Calculated properties

Compound & Symmetry & System & Functional & Remark & Result \\
\hline
RhO(OH)2 → RhO(OH) + OH (gas phase) & - & - & PBE0-D3(BJ)//ωB97X-D3(BJ) & not checked against measurements & bond dissociation energy D_0 2.99 eV \\
gaseous SnMe(OH)2 & - & name: dihydroxo(methyl)tin & binary-encounter-Bethe (BEB) theory on Hartree-Fock orbitals with an ωB97M-V threshold & not checked against measurements & 70 eV total electron ionisation (EI) cross-section 9.94 Å²; 100 eV total electron ionisation (EI) cross-section 9.80 Å²; 200 eV total electron ionisation (EI) cross-section 7.93 Å²; 500 eV total electron ionisation (EI) cross-section 4.73 Å²; 1000 eV total electron ionisation (EI) cross-section 2.88 Å² \\
formation of NH2NH* and H* from N2H4* on the Mo(110) slab with Cp preadsorbed at a surface density of 2.3 nm⁻² & - & 1.75 nm² cell & harmonic transition-state theory on rev-vdW-DF2 & this method missed its lab check on clean surfaces' barriers; the barrier may be too high, as the path starts above the reactants' lowest state & decadic logarithm of the forward rate coefficient in s⁻¹ at 200 °C 8.2; decadic logarithm of the forward rate coefficient in s⁻¹ at 300 °C 9.0; decadic logarithm of the forward rate coefficient in s⁻¹ at 400 °C 9.5; log10 of the reverse rate constant in s⁻¹ at 300 °C, per site at unit coverages -4.3 \\
Na–Ir pair (neutral atoms, isolated) & - & lowest electronic state found, positive if the Ir end is positive & scalar-relativistic r2SCAN & - & dipole moment at R = 1.2 Å -3.78 D; dipole moment at R = 1.3 Å -3.59 D; dipole moment at R = 1.4 Å -3.58 D; dipole moment at R = 1.5 Å -3.68 D; dipole moment at R = 1.6 Å -4.88 D; dipole moment at R = 1.8 Å -4.84 D \\
IrO(CH2CHCH2) on Ir(111) & - & - & rev-vdW-DF2 & this method missed its lab check & formation energy taking Ir(s), CH4(g), H2O(g) and H2(g) as the reference states 3.50 eV \\
gaseous SeI⁺ & - & triplet, cation of: selenium monoiodide & PBE0-D3(BJ)//ωB97X-D3(BJ) & the singlet is spin-contaminated, so the true gap is probably about twice this & electronic energy difference (singlet minus triplet) 0.26 eV \\
zinc blende BN & - & F-on-N substitution & r2SCAN with HSE06 band edges & the host's gap may be too narrow & ε(2+/+) − E_v 3.97 eV; E_c − ε(2+/+) 1.82 eV; ε(+/0) − E_v 4.89 eV; E_c − ε(+/0) 0.90 eV \\
TiAl3 & I4/mmm & Ag-on-Ti substitution, rich limits set by the pure elements or spontaneous vacancies, ignoring other compounds & optB86b-vdW on r2SCAN geometries & not checked against measurements & heat of solution of bulk silver at the Ti-rich limit 2.00 eV; heat of solution of bulk silver at the Al-rich limit 0.39 eV \\
O vacancy near the interface of amorphous Al2O3 on the (001) surface of bixbyite In2O3 & - & 5.2 Å into the amorphous Al2O3 from interface 1, at a site bonded to 3 Al, Fermi level at the VBM of bixbyite In2O3, against O2 molecules & HISS & one site in one model; the defect moves or rebonds away from this site; not converged with the cell's size; not checked against measurements & formation energy, charge state +1 2.41 eV \\
pristine Cu(111) & - & ordered monolayer of the carboxylic acid C7H6O2 (R-COOH → RCOO* + ½ H2, R = phenyl), 3.64 molecules per nm², 1 per cell & rev-vdW-DF2 & this kind of calculation missed its lab check; such tilts were far too large & chain tilt with respect to the substrate normal 29 ° \\
bcc W(001)/W(001) interface with 8.3 × 10¹⁴ C atoms/cm² between the two sides & - & listed from the bottom up, close-packed rows parallel & PBEsol + Landauer transport & the same calculation in r2SCAN missed its lab check on sharp joins of pure metals; an idealized interface & specific resistance (resistance × area) 1.32 fΩ m²; mean probability of electron backscattering at the interface 55.9 %; area-normalized Landauer conductance 0.4229 ×10¹⁵ S/m² \\
elementary step Co(CH3CH(CH3)NC(CH2)NCH(CH3)CH3)_ad → Co_ad + CH3CH(CH3)NC(CH2)NCH(CH3)CH3_ad on silicon-terminated CoSi2(111) & - & - & RPBE//rev-vdW-DF2 & this method puts whole depositions too far uphill & surface reaction energy ΔE, each adsorbate in its own cell -0.20 eV \\
4H-SiC & P63mc & Si on C's site next to a vacancy of C, 4H polytype, charge -1, spin 1/2, on the quasi-cubic site of C and the quasi-cubic site of C, about C1 symmetry, nucleus: C with 4 Si at 1.86 to 1.90 Å, 4.79 Å from the atom with the most spin & PBEsol on HSE06 geometries & - & ¹³C Fermi contact term a 11.7 MHz; b(¹³C) (where A∥ = a + 2b) 1.99 MHz; spin density integrated over the atom's Voronoi cell 0.020 electrons \\
rearranged form of bare β-Si3N4(0001) & - & recoil ejection of N from the surface, kick 25° from the outward normal at a random open azimuth to the N atom, which has 2 N-Si bonds to the surface and is outermost, 1.50 nm² cell at 0 K & r2SCAN molecular dynamics & not checked against measurements & threshold recoil energy E_th 9.72 eV; recoil threshold in units of the frozen-atom removal energy 1.30 \\
Ga-doped rocksalt Al0.75Sc0.25N with 16.7% of the cation sites substituted & - & stress-free, one quasi-random Al28Sc12Ga8N48 cell & LDA & the same calculation in r2SCAN+rVV10 missed its lab check & ΔE vs. wurtzite (B4) 152.4 meV per formula unit \\
a-In–Ga–Zn–O with cation ratio In:Ga:Zn = 1:3:2 & - & H atom (of a hydroxyl; nearest O at 0.971 and 2.23 Å; its O has Zn at 2.04 Å (which has 4 O), In at 2.13 Å (5 O), Zn at 2.36 Å (5 O)) at interstitial H (charge +1; as a hydroxyl; nearest metals Zn at 2.4 Å, Zn at 2.5 Å, In at 2.6 Å, Zn at 2.7 Å and Zn at 3.0 Å) & r2SCAN & such values missed their lab check, which had only other elements; a learned potential made the glass & quadrupolar coupling C_Q(²H) 0.283 MHz; electric-field-gradient (EFG) asymmetry η 0.04 \\